{"compound": "hydroxylated α-cristobalite SiO2(101) (4.9 OH/nm², single silanols)", "system": "etch step (*NH)2(*O)SiF + HF(g) + NH3(g) → (*NH)2SiF2 + *OH + NH3(g) (HF breaking the Si-O back bond, with NH3 as the proton's relay; NH in place of two of the site's O neighbours), supercell cross-section 1.63 nm²", "method": "RPBE//r2SCAN+rVV10", "remark": "not checked against measurements; a proton is already shared or passed in the adsorbed state", "E_coads (both molecules before reaction, negative when bound) [eV]": -0.94}
{"compound": "NH2/NH-terminated β-Si3N4(10-10) (4.5 NH2/nm², 4.5 NH/nm²)", "system": "etch step (*N)2SiF2 + HF(g) + HF(g) → (*N)SiF3 + *NH + HF(g) (HF breaking the Si-N back bond, with a second HF as the proton's relay; once the site has reacted with 1 HF), supercell cross-section 1.32 nm²", "method": "HSE06-D3(BJ)//r2SCAN+rVV10", "remark": "not checked against measurements; a proton is already shared or passed in the adsorbed state", "E_coads (both molecules before reaction, negative when bound) [eV]": -1.76}